First-principles data

When Co on Si's site in diamond cubic Si [Fd-3m] (charge 0, spin 1/2, about C3v symmetry, nucleus: Co with 4 Si at 2.31 to 2.33 Å, part of the defect and with the most spin) is calculated with DD-PBE0 on HSE06 geometries (remark: not fully relaxed; may be spin-contaminated), the spin density integrated over the atom's Voronoi cell is 0.992 electrons.
When a vacancy on the O sublattice in hafnium oxide [Pca2_1] (charge +1, spin 1/2, on the O site with 3 Hf at a mean 2.10 Å, about C1 symmetry, nucleus: Hf with 7 O at 2.04 to 2.26 Å, 6.47 Å from the atom with the most spin) is calculated with HSE06 (remark: the electron may be partly the host's own), the spin density integrated over the atom's Voronoi cell is 0.004 electrons and the atomic d spin population ρ_d (PAW sphere) is 0.003 electrons.
When C on Si's site next to interstitial H in α-quartz SiO2 [P3221] (charge 0, spin 1/2, about C1 symmetry, nucleus: C with 3 O at 1.33 to 1.38 Å, part of the defect and with the most spin) is calculated with r2SCAN on HSE06 geometries (remark: this charge is never the stable one), the spin density integrated over the atom's Voronoi cell is 0.675 electrons.
We ran DD-PBE0 on HSE06 geometries on a vacancy on the As sublattice in zinc-blende gallium arsenide (charge +2, spin 1/2, about C3v symmetry, nucleus: Ga with 3 As at 2.41 to 2.42 Å, with the most spin, mean of 3 alike) (remark: this charge is never the stable one) and found that its spin density integrated over the atom's Voronoi cell is 0.184 electrons.
We ran r2SCAN on HSE06 geometries on the N-vacancy pair (N_O–V_O) in sinoite (disilicon dinitride oxide) (charge 0, spin 1/2, about Cs symmetry, nucleus: Si with 1 O at 1.63 Å and 3 N at 1.72 Å, 4.16 Å from the atom with the most spin, mean of 2 alike) and found that its spin density integrated over the atom's Voronoi cell is 0.004 electrons.
We ran r2SCAN on HSE06 geometries on N on O's site in rutile SnO2 [P42/mnm] (charge +2, spin 1/2, about C1 symmetry, nucleus: Sn with 6 O at 1.99 to 2.29 Å, 3.3 Å from the atom with the most spin) (remark: this charge is never the stable one) and found that its spin density integrated over the atom's Voronoi cell is 0.008 electrons.
We ran PBEsol on HSE06 geometries on the vacancy-H pair (V_N–H_i) in β-silicon nitride [P6_3/m] (charge -1, spin 1/2, on the N site with 3 Si at a mean 1.74 Å, about C1 symmetry, nucleus: Si with 4 N at 1.71 to 1.74 Å, 5.48 Å from the atom with the most spin) (remark: this charge is never the stable one) and found that its spin density integrated over the atom's Voronoi cell is 0.012 electrons.
When the C-H pair (C_Si–H_i) in 4H-silicon carbide (4H polytype, charge 0, spin 1/2, on the hexagonal site of Si, about Cs symmetry, nucleus: Si with 4 C at 1.88 to 2.00 Å, 3.19 Å from the atom with the most spin) is calculated with PBEsol on HSE06 geometries, the spin density integrated over the atom's Voronoi cell is 0.037 electrons.
We ran HSE06 on a vacancy on the P sublattice in cubic indium phosphide [F-43m] (charge 0, spin 1/2, about D2d symmetry, nucleus: In with 4 P at 2.56 to 2.57 Å, 4.33 Å from the atom with the most spin, mean of 8 alike) (remark: this charge is never the stable one; a mean over unlike nuclei or directions) and found that its spin density integrated over the atom's Voronoi cell is 0.009 electrons, its s-orbital spin population in the atom's PAW sphere is 0.003 electrons, its PAW-sphere p spin population of the atom is 0.006 electrons and its atomic d spin population ρ_d (PAW sphere) is 0.002 electrons.